Crystal & Case & Functional & Remark & ΔEB(O 1s, initial state) with respect to the pristine-film O average [eV] & Initial-state O 1s core-level binding energy shift relative to the same atom in the defect-free structure [eV] \\
\hline
InGaZnO4 in the amorphous state & O atom (neighbours Ga at 1.87 Å (which has 4 O), Ga at 1.92 Å (4 O), In at 2.11 Å (5 O); 2.56 Å from the defect) at an O vacancy (charge +2; the missing O was bonded to 2 In and 2 Ga; nearest metals Ga at 2.2 Å, In at 2.3 Å, Ga at 2.3 Å, In at 2.7 Å and Zn at 3.0 Å) & r2SCAN & not checked against measurements; a learned potential made the glass; includes a lasting rearrangement of the glass; without the cell's charged background, about 0.2 eV higher per unit of positive charge; with the core hole its sign may differ & 0.76 & 0.82 \\
amorphous mixed oxide of indium, gallium and zinc in the atomic proportions 2:1:2 & O atom (bonded to 3 In and 1 Zn; 3.50 Å from the defect) at interstitial H (charge -1; as H on metal; nearest metals In at 1.8 Å, Zn at 1.8 Å, In at 3.0 Å, Zn at 3.1 Å and Zn at 3.2 Å) & r2SCAN & not checked against measurements; a learned potential made the glass; usually not the lowest form at this charge; without the cell's charged background, about 0.2 eV higher per unit of positive charge; with the core hole its sign may differ & -0.36 & -0.40 \\
amorphous In-Ga-Zn oxide (In:Ga:Zn = 10:1:1) & O atom (bonded to 2 In and 1 Ga; 3.38 Å from the defect) at interstitial H (charge -1; as a hydroxyl; nearest metals In at 2.5 Å, In at 2.8 Å, In at 2.8 Å, Ga at 2.8 Å and Zn at 2.9 Å) & r2SCAN & not checked against measurements; a learned potential made the glass; it may ionize in a larger cell; metals trap two of the electrons, and in HSE06 such forms are almost never as stable as charge +1; includes a lasting rearrangement of the glass; without the cell's charged background, about 0.2 eV higher per unit of positive charge; with the core hole its sign may differ & -0.65 & -0.36 \\
amorphous gallium zinc oxide with an atomic Ga:Zn ratio of 2:1 & O atom (bonded to 2 Ga and 1 Zn; 3.13 Å from the defect) at an O vacancy (charge +2; the missing O was bonded to 3 Ga; nearest metals Ga at 2.0 Å, Ga at 2.2 Å, Ga at 2.4 Å, Zn at 3.1 Å and Ga at 3.1 Å) & r2SCAN & not checked against measurements; a learned potential made the glass; without the cell's charged background, about 0.2 eV higher per unit of positive charge; with the core hole its sign may differ & 0.15 & -0.02 \\
amorphous mixed oxide of indium, gallium and zinc in the atomic proportions 2:1:1 & O atom (bonded to 2 In and 1 Zn; 2.82 Å from the defect) at an O vacancy holding one H (charge +1; as H on metal; the missing O was bonded to 1 In, 1 Ga and 1 Zn; nearest metals Ga at 1.8 Å, In at 2.3 Å, Zn at 2.6 Å, Ga at 3.3 Å and Zn at 3.5 Å) & r2SCAN & not checked against measurements; a learned potential made the glass; without the cell's charged background, about 0.2 eV higher per unit of positive charge; with the core hole its sign may differ & 0.22 & 0.33 \\
amorphous indium zinc oxide with an atomic In:Zn ratio of 1:1 & O atom (bonded to 1 In and 3 Zn; 2.95 Å from the defect) at interstitial H (charge -1; as a hydroxyl; nearest metals Zn at 2.4 Å, Zn at 2.4 Å, Zn at 2.5 Å, In at 2.7 Å and In at 3.0 Å) & r2SCAN & not checked against measurements; a learned potential made the glass; it may ionize in a larger cell; metals trap two of the electrons, and in HSE06 such forms are almost never as stable as charge +1; without the cell's charged background, about 0.2 eV higher per unit of positive charge; with the core hole its sign may differ & -0.32 & 0.10 \\
amorphous In-Ga-Zn oxide (In:Ga:Zn = 1:2:1) & O atom (of a hydroxyl; neighbours Ga at 1.92 Å (which has 5 O), Zn at 2.07 Å (5 O); H at 0.971 Å; 0.97 Å from the defect) at interstitial H (charge -1; as a hydroxyl; nearest metals Ga at 2.4 Å, Zn at 2.5 Å, Zn at 2.5 Å, In at 2.6 Å and Ga at 2.8 Å) & r2SCAN & not checked against measurements; a learned potential made the glass; metals trap two of the electrons, and in HSE06 such forms are almost never as stable as charge +1; without the cell's charged background, about 0.2 eV higher per unit of positive charge; with the core hole its sign may differ & 0.78 & 1.00 \\
amorphous mixed oxide of indium, gallium and zinc in the atomic proportions 1:3:6 & O atom (bonded to 1 In, 1 Ga and 1 Zn; 3.05 Å from the defect) at an O vacancy holding one H (charge +1; as H on metal; the missing O was bonded to 1 In and 2 Zn; nearest metals Zn at 1.9 Å, In at 2.1 Å, Zn at 2.4 Å, Zn at 3.0 Å and Zn at 3.0 Å) & r2SCAN & not checked against measurements; a learned potential made the glass; without the cell's charged background, about 0.2 eV higher per unit of positive charge; with the core hole its sign may differ & 0.03 & 0.12 \\
amorphous indium gallium oxide with an atomic In:Ga ratio of 2:1 & O atom (neighbours Ga at 1.84 Å (which has 4 O), In at 2.13 Å (5 O), In at 2.28 Å (5 O), In at 2.29 Å (6 O); 2.7 Å from the defect) at an O vacancy holding one H (charge +1; as H on metal; the missing O was bonded to 2 In and 1 Ga; nearest metals In at 2.0 Å, In at 2.1 Å, Ga at 2.8 Å, In at 3.1 Å and Ga at 3.2 Å) & r2SCAN & not checked against measurements; a learned potential made the glass; includes a lasting rearrangement of the glass; without the cell's charged background, about 0.2 eV higher per unit of positive charge; with the core hole its sign may differ & 0.50 & 0.42 \\
amorphous In-Zn oxide (In:Zn = 1:2) & O atom (bonded to 2 In and 2 Zn; 3.02 Å from the defect) at interstitial H (charge -1; as a hydroxyl; nearest metals Zn at 2.4 Å, Zn at 2.5 Å, In at 2.6 Å, In at 2.6 Å and In at 2.8 Å) & r2SCAN & not checked against measurements; a learned potential made the glass; it may ionize in a larger cell; metals trap two of the electrons, and in HSE06 such forms are almost never as stable as charge +1; includes a lasting rearrangement of the glass; without the cell's charged background, about 0.2 eV higher per unit of positive charge; with the core hole its sign may differ & 0.01 & -0.03 \\
amorphous mixed oxide of indium, gallium and zinc in the atomic proportions 1:1:2 & O atom (bonded to 1 In, 1 Ga and 2 Zn; to 1 In, 1 Ga and 1 Zn without the defect; 3.95 Å from the defect) at an O vacancy holding one H (charge +1; as H on metal; the missing O was bonded to 2 In and 2 Zn; nearest metals In at 1.9 Å, Zn at 2.5 Å, In at 2.6 Å, Zn at 3.0 Å and Zn at 3.4 Å) & r2SCAN & not checked against measurements; a learned potential made the glass; without the cell's charged background, about 0.2 eV higher per unit of positive charge; with the core hole its sign may differ & 0.12 & 0.31 \\
amorphous mixed oxide of indium, gallium and zinc in the atomic proportions 4:2:3 & O atom (bonded to 1 In and 2 Zn; 3.61 Å from the defect) at interstitial H (charge +1; as a hydroxyl; nearest metals Ga at 2.4 Å, Zn at 2.5 Å, In at 2.5 Å, Zn at 2.7 Å and In at 2.7 Å) & r2SCAN & not checked against measurements; a learned potential made the glass; without the cell's charged background, about 0.2 eV higher per unit of positive charge; with the core hole its sign may differ & -0.17 & 0.03 \\
amorphous mixed oxide of indium, gallium and zinc in the atomic proportions 5:1:3 & O atom (bonded to 3 In and 1 Zn; to 3 In without the defect; 3.63 Å from the defect) at an O vacancy holding one H (charge +1; as H on metal; the missing O was bonded to 3 In and 1 Zn; nearest metals Zn at 1.6 Å, In at 2.1 Å, In at 2.6 Å, Zn at 3.0 Å and In at 3.0 Å) & r2SCAN & not checked against measurements; a learned potential made the glass; without the cell's charged background, about 0.2 eV higher per unit of positive charge; with the core hole its sign may differ & -0.34 & -0.09 \\
amorphous mixed oxide of indium, gallium and zinc in the atomic proportions 4:1:1 & O atom (bonded to 4 In; 2.89 Å from the defect) at an O vacancy holding two H (charge 0; as two H on metals; the missing O was bonded to 3 In and 1 Zn; nearest metals In at 2.1 Å, In at 2.1 Å, In at 2.1 Å, In at 3.3 Å and In at 3.8 Å) & r2SCAN & not checked against measurements; a learned potential made the glass; includes a lasting rearrangement of the glass; with the core hole its sign may differ & 0.03 & -0.03 \\
amorphous mixed oxide of indium, gallium and zinc in the atomic proportions 3:1:2 & O atom (bonded to 1 In, 2 Ga and 1 Zn; 3.42 Å from the defect) at an O vacancy holding two H (charge 0; as two H on metals; the missing O was bonded to 2 In and 1 Ga; nearest metals In at 1.8 Å, Ga at 2.1 Å, In at 2.4 Å, Ga at 3.1 Å and Zn at 3.4 Å) & r2SCAN & not checked against measurements; a learned potential made the glass; includes a lasting rearrangement of the glass; with the core hole its sign may differ & 0.28 & -0.33 \\
amorphous mixed oxide of indium, gallium and zinc in the atomic proportions 3:1:1 & O atom (bonded to 3 In and 1 Ga; to 2 In and 1 Ga without the defect; 3.22 Å from the defect) at an O vacancy (charge 0; the missing O was bonded to 3 In and 1 Ga; nearest metals In at 1.7 Å, Ga at 1.7 Å, In at 2.6 Å, In at 2.8 Å and In at 3.5 Å) & r2SCAN & not checked against measurements; a learned potential made the glass; with the core hole its sign may differ & -0.19 & 0.11 \\
amorphous mixed oxide of indium, gallium and zinc in the atomic proportions 1:3:2 & O atom (bonded to 2 In and 1 Ga; 2.99 Å from the defect) at interstitial H (charge -1; as a hydroxyl; nearest metals Ga at 2.4 Å, Ga at 2.5 Å, Ga at 2.5 Å, Ga at 2.7 Å and In at 3.3 Å) & r2SCAN & not checked against measurements; a learned potential made the glass; it may ionize in a larger cell; metals trap two of the electrons, and in HSE06 such forms are almost never as stable as charge +1; without the cell's charged background, about 0.2 eV higher per unit of positive charge; with the core hole its sign may differ & -0.57 & -0.59 \\
amorphous In-Ga oxide (In:Ga = 1:1) & O atom (bonded to 1 In and 2 Ga; 3.08 Å from the defect) at an O vacancy (charge 0; the missing O was bonded to 2 In and 1 Ga; nearest metals In at 1.6 Å, In at 1.8 Å, Ga at 2.2 Å, Ga at 3.6 Å and Ga at 3.7 Å) & r2SCAN & not checked against measurements; a learned potential made the glass; with the core hole its sign may differ & -0.40 & -0.04 \\
amorphous mixed oxide of indium, gallium and zinc in the atomic proportions 2:2:1 & O atom (bonded to 2 In and 2 Ga; 3.51 Å from the defect) at interstitial H (charge +1; as a hydroxyl; nearest metals Ga at 2.4 Å, Ga at 2.4 Å, In at 2.9 Å, In at 3.1 Å and Ga at 3.1 Å) & r2SCAN & not checked against measurements; a learned potential made the glass; without the cell's charged background, about 0.2 eV higher per unit of positive charge; with the core hole its sign may differ & 0.66 & 0.50 \\
amorphous indium zinc oxide with an atomic In:Zn ratio of 1:3 & O atom (bonded to 2 In and 2 Zn; to 3 In and 2 Zn without the defect; 3.80 Å from the defect) at interstitial H (charge -1; as a hydroxyl; nearest metals Zn at 2.2 Å, Zn at 2.4 Å, Zn at 2.4 Å, In at 2.6 Å and Zn at 2.7 Å) & r2SCAN & not checked against measurements; a learned potential made the glass; it may ionize in a larger cell; metals trap two of the electrons, and in HSE06 such forms are almost never as stable as charge +1; includes a lasting rearrangement of the glass; without the cell's charged background, about 0.2 eV higher per unit of positive charge; with the core hole its sign may differ & -0.06 & -0.01 \\